Calculated properties

compound, space group, case, functional, remark, result
Fe₅Pt intermetallic, #166, -, DFT-PBEsol, not the ground state, net magnetization 2.25 Bohr magnetons per atom
ScZr2Au6, C2/m, "(010) surface, 15.3 Å film", DFT-PBEsol, -, density of states within about 0.2 eV of the Fermi energy 0.457 states/eV per atom
Ti₄VIr₃ intermetallic, #139, "(100) surface plane, 10.8 Å thin film", DFT-r2SCAN, -, calculated bandgap energy 0.00 eV
Ta₁₆AgAu intermetallic, #12, -, PET-OMat-S (machine-learned potential), -, transverse sound velocity v_t of the polycrystalline aggregate 1.832 km s⁻¹; Debye characteristic temperature from elastic data 233.7 K
tantalum vanadium molybdenum carbide Ta₂VMoC₂, #156, "neutral vanadium antisite on the molybdenum site, relative to the pure elements, supercell of 24 atoms", DFT-PBEsol, -, ΔE_f -0.34 eV
AuZn5, P-62m, "(10-10) surface, 4.1 Å film", DFT-HSE06, -, density of states within about 0.2 eV of the Fermi energy 0.337 states/eV per atom
Cd₂GeAs₄, #62, "copper dopant on a cadmium site (CuCd), on 1 of 8 sublattice sites", PET-OMAD-S+D3(BJ) (machine-learned potential), -, substitution energy 0.45 eV
TiPt₂Al₄ intermetallic, #166, "(10-11) surface plane, 10.9 Å thin film", DFT (LDA), doubtful: it includes the strain energy of another functional's geometry, specific surface energy 1.96 J m⁻²
Nb₂PdS₄Se₂, #12, -, r²SCAN+D3(BJ)-ATM, -, volume per atom 20.4 Å³/atom
La3NPBi, P21/m, -, DFT-PBEsol, -, frequency of the lowest Γ-point optical mode (negative values denote imaginary frequencies) 39.96 cm⁻¹
Sn₂Ge₃SeTe₄, #8, "neutral tellurium vacancy (VTe) (site 1 of 4), relative to the pure elements, supercell of 30 atoms", rVV10, -, ΔE_f 2.45 eV
Ba₂Ca₇ intermetallic, #162, -, DFT-PBEsol, -, heat of formation 0.03 eV/atom